{"formula": "Mg2AgGaTe4", "sg": "I-42m", "xc": "PBEsol", "remark": "without LO-TO splitting", "top zone-centre optical mode [cm^-1]": 260}
{"formula": "NbTa3", "sg": "P4/mmm", "xc": "LDA", "remark": "without LO-TO splitting", "top zone-centre optical mode [cm^-1]": 197}
{"formula": "YAl2GaN4", "sg": "Pm", "xc": "PBEsol", "remark": "without LO-TO splitting", "top zone-centre optical mode [cm^-1]": 732}
{"formula": "Cd6ZnSe7", "sg": "R3m", "xc": "PBEsol", "remark": "without LO-TO splitting", "top zone-centre optical mode [cm^-1]": 222}
{"formula": "NaIn2GaI4", "sg": "P2/m", "case": "uniaxial strain ε = -1.5% along [001]", "xc": "PBEsol", "remark": "without LO-TO splitting", "top zone-centre optical mode [cm^-1]": 130}
{"formula": "BaCa2O3", "sg": "Immm", "xc": "MACE-MPA-0 (machine-learned potential)", "remark": "without LO-TO splitting", "top zone-centre optical mode [cm^-1]": 377}
{"formula": "MnCrB2", "sg": "Amm2", "xc": "PBEsol", "remark": "without LO-TO splitting", "top zone-centre optical mode [cm^-1]": 790}
{"formula": "LaSc5O9", "sg": "Cm", "case": "-1.6% uniaxial strain along [010]", "xc": "PBEsol", "remark": "without LO-TO splitting", "top zone-centre optical mode [cm^-1]": 671}
{"formula": "BeMg4S3Te2", "sg": "R3m", "xc": "SevenNet-l3i5 (machine-learned potential)", "remark": "without LO-TO splitting", "top zone-centre optical mode [cm^-1]": 431}
{"formula": "Hg2Ge2Bi3As", "sg": "C2", "xc": "PET-OMat-S (machine-learned potential)", "remark": "without LO-TO splitting", "top zone-centre optical mode [cm^-1]": 212}
{"formula": "LiTlCl2", "sg": "Cmcm", "xc": "r2SCAN", "remark": "without LO-TO splitting", "top zone-centre optical mode [cm^-1]": 371}
{"formula": "Ta5Ru", "sg": "C2/m", "xc": "r2SCAN", "remark": "without LO-TO splitting", "top zone-centre optical mode [cm^-1]": 206}